First-principles data

[HSE06-D3(BJ)//r²SCAN+rVV10] bare bixbyite In2O3(111), reaction In* + Al(C2H5)3(g) → [1 Al in In's place]* + In(C2H5)3(g) at a top In atom (originally bonded to 5 O), 1.78 nm² cell (remark: not checked against measurements): energy change of the conversion reaction = -1.60 eV